DFT results

rhombohedral CaCrTiP3O12 (R3c, no. 161); r2SCAN+U; rms displacement along one axis at 0 K (Ca) 0.053 Å; rms displacement along one axis at 0 K (Cr) 0.037 Å; rms displacement along one axis at 0 K (Ti) 0.038 Å; rms displacement along one axis at 0 K (P) 0.038 Å; rms displacement along one axis at 0 K (O) 0.061 Å